Simulation summary

WC predicts that a Ga3RuY3Ge2(10-10) slab (No. 189) (6.0 Å film) has a work function of 3.01 eV.

HSE12 gives the (110) surface of Sr3Al2Ge4 (C2/m) (15.8 Å film) (remark: doubtful: the differences between the cells may be largely numerical noise or rounding) a work function of 3.02 eV.

DFT-PBEsol gives a (001) film of InZn3 (about 8 Å thick, with Pb for the outermost In) a work function of 4.21 eV.

DFT-HSE06 predicts that a MoTi2Sb(110) slab (No. 123) (4.8 Å film) has a work function of 4.37 eV.

DFT (LDA) predicts that a (0001) film of Co2Fe2Ge (about 12 Å thick (on the ordered crystal's own axes), with Ni for the outermost Fe) has a work function of 4.71 eV.

DFT-HSE06 predicts that the (100) surface of IrPd2Zn5 (I4/mmm) (7.8 Å film) has a work function of 4.39 eV.

DFT-r2SCAN predicts that a GaCuY2(110) slab (No. 225) (4.9 Å film) (remark: doubtful) has a work function of 3.48 eV.

DFT-r2SCAN predicts that an AlTi8Sb2(100) slab (No. 12) (13.3 Å film) has a work function of 3.98 eV.

EV93 predicts that a Ga2Ti2Mg(101) slab (No. 127) (9.2 Å film) has a work function of 3.28 eV.

DFT-r2SCAN predicts that a Ni2Co3Fe2(11-20) slab (No. 160) (6.2 Å film) has a work function of 4.17 eV.

r²SCAN+SOC predicts that a Pd2PtMg3(110) slab (No. 123) (12.7 Å film) has a work function of 4.07 eV.

DFT-r2SCAN gives an In2ZnLa3(10-10) slab (No. 164) (9.4 Å film) a work function of 3.13 eV.

PBEsol+D3(BJ) predicts that a Ga3Sr2(100) slab (No. 43) (15.6 Å film) has a work function of 2.59 eV.

SCAN+rVV10 gives a MoZrN(100) slab (No. 129) (6.4 Å film) a work function of 3.41 eV.

MS-B86bl gives an Al4CuTi5(101) slab (No. 123) (11.1 Å film) a work function of 3.58 eV.

DFT-r2SCAN predicts that a CuSrGe(110) slab (No. 109) (12.1 Å film) has a work function of 3.38 eV.

DFT-PBEsol predicts that a (100) film of VGeSb (about 7 Å thick (on the ordered crystal's own axes), with Ti for the outermost V) has a work function of 4.15 eV.

DFT-r2SCAN gives an AlMo(110) slab (No. 227) (8.7 Å film) a work function of 4.64 eV.

MVS gives an InMg2SrGe(100) slab (No. 107) (4.5 Å film) a work function of 2.92 eV.

v2-sregTM predicts that a PdY2As2(10-10) slab (No. 186) (14.7 Å film) has a work function of 3.66 eV.

DFT-HSE06 predicts that a V3P(110) slab (No. 82) (13.1 Å film) has a work function of 3.82 eV.

DFT-r2SCAN gives a PdTi5Sb2(100) slab (No. 140) (10.4 Å film) a work function of 4.27 eV.

HISS gives the (100) surface of La2YNi (Pnma) (10.4 Å film) a work function of 2.87 eV.

DFT-HSE06 predicts that a Ru4VZr5(110) slab (No. 123) (4.6 Å film) (remark: not the ground state; doubtful) has a work function of 3.83 eV.

DFT-HSE06 gives an InAg3Mg2(10-10) slab (No. 164) (12.2 Å film) (remark: doubtful) a work function of 3.69 eV.

DFT-HSE06 predicts that a GaAgAuSc(110) slab (No. 216) (4.6 Å film) has a work function of 3.99 eV.

DFT-HSE06 predicts that a CoCdOS(100) slab (No. 129) (11.2 Å film) (remark: doubtful: the run may have ended in a false, metastable or unconverged electronic or spin state) has a work function of 4.40 eV.

HSE06+D3(BJ) predicts that a sheet of TaHf2Se6 (No. 148) (1 layer) (remark: doubtful) has a work function of 4.92 eV.

mTASK predicts that an Au2SbTe(11-20) slab (No. 166) (4.0 Å film) has a work function of 4.38 eV.

DFT-PBEsol predicts that an In2AgNi(010) slab (No. 44) (10.8 Å film) (remark: doubtful: the cell's symmetry or starting geometry may have kept it from a lower structure) has a work function of 4.34 eV.

DFT-r2SCAN gives a CuNiZr4(101) slab (No. 124) (6.0 Å film) a work function of 3.53 eV.

DFT-r2SCAN gives a Heusler SnPd2Mn(110) slab (6.7 Å film) a work function of 4.51 eV.